| Compound | Case | Method | Remark | d_min(O_ads-Ga_surf) [Å] | Shortest H···F hydrogen-bond distance (adsorbate O-H donor) [Å] | Largest Δr(O–H) upon adsorption [Å] | Largest Δr(C–O) upon adsorption [Å] | Largest adsorption-induced change in C-C bond length [Å] |
|---|---|---|---|---|---|---|---|---|
| acetic acid adsorbed on GaN(0001), with three F for every four top Ga atoms | coverage 0.95 per nm², intact | r2SCAN+rVV10 | the slab has an unscreened polarization field; a bond of the surface opens | 1.97 | 1.37 | 0.107 | 0.028 | -0.024 |